Calculated properties

1. MgMnNi4Au2N2 [I4/mmm], -3% biaxial strain in the (100) plane: DFT (LDA) (remark: not the ground state) calculated band gap 0.0 eV
2. TiWP2 [P-3m1]: optB88-vdW calculated band gap 0.0 eV